* Zr5TiZn4 in P4/mmm, tetragonal: PET-OMAD-S (machine-learned potential) (remark: doubtful: it relaxed to a cell whose proportions differ from the given one's by over 8%; without LO-TO splitting) highest phonon wavenumber at q = 0 (without LO–TO splitting) 218 cm^-1
* H2VSeO5 in P-1, triclinic: HSE06+D3(BJ) (remark: doubtful) computed largest Eg near the Fermi energy 3.319 eV
* Ca3ZnN in Pm-3m, cubic: LDA computed band gap 0.00 eV
* InAl3P2Sb2 in R3m, rhombohedral: HSE06 enthalpy of formation -0.38 eV/atom
* Pb3Sn2Se2Te3 in R3m, (11-20) surface, 8.8 Å film: HSE06 computed direct gap Eg,dir 1.258 eV
* WMo2S4Te2 in Cm, monoclinic, sheet, 1-layer: r²SCAN+rVV10 electron affinity 3.78 eV
* MgZnSiGeP4 in I-4, tetragonal: HSE06 mean atomic volume 20.5 Å^3/atom
* Au4In7Bi in P-43m, cubic, Cd_In (site 1 of 3), on 1 of 14 sublattice sites: SG4 electronic DOS in a window of about ±0.4 eV centered on the Fermi energy 0.340 states/eV per atom
* Ti6WIr5 in Cmmm, orthorhombic, (010)-oriented surface, 19.3 Å thick film: HSE06 work function Φ 4.65 eV
* SrTiVO5 in C2/c, monoclinic, Rb_Sr, on 1 of 4 sublattice sites: r²SCAN lattice constant c 7.224 Å
* AlBAs2 in R3m, rhombohedral, (11-20)-oriented surface, 7.3 Å thick film: HSE06 (remark: doubtful: it includes the strain energy of another functional's geometry) surface energy per unit area 0.63 J/m²
* Fe8Al2Si in C2/m, monoclinic, (001)-oriented surface, 5.3 Å thick film: r²SCAN electronic DOS in a window of about ±0.2 eV centered on the Fermi energy 0.506 states/eV per atom, electron spin polarization in an energy window around EF -39.37 %, largest atomic spin magnetic moment 2.986 μB
* CsHSe in R3m, rhombohedral, (11-20)-oriented surface, 8.4 Å thick film: PET-OMat-S (machine-learned potential) surface energy per unit area 0.13 J/m²
* P2S3 in Pmn2_1, orthorhombic, sheet, 2-layer: HSE06+D3 energy of cleavage 0.15 J/m²
* Ir2Rh in Immm, (001) surface, 16.2 Å film: optB86b-vdW work function Φ 5.09 eV
* Al8AsP3Sb4 in C2, monoclinic: SevenNet-0 (machine-learned potential) bulk modulus B 69 GPa